At the ωB97X-D3(BJ) level, the gas-phase protolysis transition state [MoBr4···(CH3)3CNH2]‡ leading to Mo((CH3)3CNH)Br3 + HBr (reaction path with spin multiplicity 3) shows an abs(ν_imag) of 452 cm-1, a Hirshfeld partial charge summed over the first reactant's atoms of -0.12 e and a sum of atomic spin populations over the first reactant of 1.91. According to ωB97X-D3(BJ), the transition state of the gas-phase ligand metathesis of NbI5 with SiH(CH3)3 yielding NbHI4 and SiI(CH3)3 (singlet PES) has an abs(ν_imag) of 152 cm-1, a r(Nb–Si) for the extra bond linking the two reactants of 3.45 Å, a MBO(Nb–Si) for the additional bond between reactants 1 and 2 of 0.16 and a Hirshfeld partial charge summed over the first reactant's atoms of -0.06 e. At the ωB97X-D3(BJ) level, the transition state of the gas-phase ligand metathesis of RuF5 with Al(C2H5)3 yielding Ru(C2H5)F4 and Al(C2H5)2F (2S+1 = 4) (remark: spin-contaminated) shows an abs(ν_imag) of 104 cm-1, a Hirshfeld partial charge summed over the first reactant's atoms of -0.30 e and a sum of atomic spin populations over the first reactant of 3.97. At the ωB97X-D3(BJ) level, the transition state for the gas-phase protolysis reaction MoO(OH)3Cl + H2O → MoO(OH)4 + HCl (singlet PES) shows an abs(ν_imag) of 248 cm-1 and a Hirshfeld partial charge summed over the first reactant's atoms of 0.06 e. At the ωB97X-D3(BJ) level, the transition state for the gas-phase protolysis reaction Hf(OH)Cl3 + H2O → Hf(OH)2Cl2 + HCl (singlet PES) shows an abs(ν_imag) of 392 cm-1 and a Hirshfeld partial charge summed over the first reactant's atoms of 0.01 e. At the ωB97X-D3(BJ) level, the transition state of the gas-phase protolysis MoH2Cp2 + (CH3)2NNH2 → MoH(CH3N(CH3)NH)Cp2 + H2 (singlet PES) shows an abs(ν_imag) of 593 cm-1, a r(Mo–H) for the extra bond linking the two reactants of 2.39 Å, a MBO(Mo–H) for the additional bond between reactants 1 and 2 of 0.16 and a Hirshfeld partial charge summed over the first reactant's atoms of -0.08 e. At the ωB97X-D3(BJ) level, the gas-phase protolysis transition state [HfI4···(CH3)2NNH2]‡ leading to Hf(CH3N(CH3)NH)I3 + HI (singlet PES, step 1/2) shows an abs(ν_imag) of 51 cm-1 and a Hirshfeld partial charge summed over the first reactant's atoms of -0.40 e. At the B3LYP-D4/C-PCM level, the first transition state in the aqueous cleavage of the Zr-O bond of Zr(OH)3-OSi(OH)3 (a cluster model of a silicate of Zr) by HF2⁻ (3 further explicit waters, etchant at 1 mol/L, a path on which the metal first binds the new group; at this point: Zr-F forms) shows a magnitude of the unstable-mode frequency of 71 cm-1. According to ωB97X-D3(BJ), the transition state of the gas-phase abstraction Rh(MeCp)(chd) + Cl → Rh(cyclo[C(CH2)CHCHCHCH])(chd) + HCl (doublet path; chd: 1,3-cyclohexadiene) has an abs(ν_imag) of 214 cm-1, a Hirshfeld partial charge summed over the first reactant's atoms of 0.34 e and a sum of atomic spin populations over the first reactant of 0.73. At the ωB97X-D3(BJ) level, the transition structure for the gas-phase reaction of Mo(CO)5 with SiH(OSiH3)3 to give MoH(Si(OSiH3)3)(CO)5 (singlet path; second reactant: a molecular model of a hydride; surface modeled: silica) shows an abs(ν_imag) of 31 cm-1 and a Hirshfeld partial charge summed over the first reactant's atoms of 0.06 e. According to ωB97X-D3(BJ), the transition state of the gas-phase ligand metathesis of MoO2F2 with SiH(CH3)3 yielding MoH(O)2F and SiF(CH3)3 (singlet PES) has an abs(ν_imag) of 174 cm-1, a r(Mo–Si) for the extra bond linking the two reactants of 3.05 Å, a MBO(Mo–Si) for the additional bond between reactants 1 and 2 of 0.19 and a Hirshfeld partial charge summed over the first reactant's atoms of -0.15 e. At the ωB97X-D3(BJ) level, the transition state of the gas-phase protolysis Mo(N(CH3)2)4 + (CH3)2NNH2 → Mo(CH3N(CH3)NH)(N(CH3)2)3 + HN(CH3)2 (singlet path) shows an abs(ν_imag) of 1167 cm-1 and a Hirshfeld partial charge summed over the first reactant's atoms of 0.13 e.